First-principles data

crystal, symmetry, method, remark, ΔEf [eV/atom]
TaRu2Al2Ge, I4/mmm, PET-OMat-S (machine-learned potential), -, -0.43
CaBiSeS, R3m, HSE06 hybrid DFT, doubtful: it includes the strain energy of another functional's geometry, -0.96
C8H9NTe, P-1, r²SCAN+rVV10, doubtful: it includes the strain energy of another functional's geometry, -0.02
NaBaTeF, P4/nmm, AM05, doubtful: it includes the strain energy of another functional's geometry, -2.20